Simulation summary

We ran r²SCAN-L on MgAu8Al2 (space group P-1) and found that its density of states within about 0.4 eV of the Fermi level is 0.241 states/eV per atom. When LaPd₂Ga (112̄0) (space group R3̄m) (4.4 Å thick film) is calculated with DFT-PBEsol, the work function is 3.85 eV.